Computed values

With LAK with a full core hole on r2SCAN geometries, we obtain for an O atom (neighbours Zn at 2.05 Å (which has 4 O), In at 2.17 Å (5 O), In at 2.19 Å (3 O), In at 2.30 Å (6 O); 2.94 Å from the defect) at an O vacancy (charge 0; the missing O was bonded to 2 In and 1 Zn; nearest metals In at 1.8 Å, Zn at 2.2 Å, In at 2.5 Å, Ga at 3.3 Å and In at 3.6 Å) in a-InGaZnO4 at a low density of 4.75 g/cm³ (remark: such values missed their lab check; a learned potential made the glass; includes a lasting rearrangement of the glass) a chemical shift of the O K absorption edge onset vs. the same atom with the defect absent of -0.24 eV and an E_centroid(with defect) − E_centroid(without defect) for the same atom's O K-edge absorption of -0.02 eV.